r²SCAN+rVV10 predicts that an isolated slab with 5 metal-atom layers built from bulk antipolar Pbca Hf₀.₅Zr₀.₅O₂ in the (211) orientation (Miller indices for a 10.0 × 5.2 × 5.1 Å cell, alternating Hf and Zr planes, relaxed in-plane lattice, areas of the as-cut cell, unpassivated) (remark: not checked against measurements) has a mean d(M–O_2c) on the lower-E_vac face of 1.99 angstrom, a mean Bader charge on O atoms coordinated by 2 cations on the lower-vacuum-level face of -1.26 e, a mean d(M–O_3c) on the lower-E_vac face of 2.15 angstrom, a mean Bader charge on O atoms coordinated by 3 cations on the lower-vacuum-level face of -1.34 e, a mean d(M–O_4c) on the lower-E_vac face of 2.17 angstrom and a mean Bader charge on O atoms coordinated by 4 cations on the lower-vacuum-level face of -1.34 e.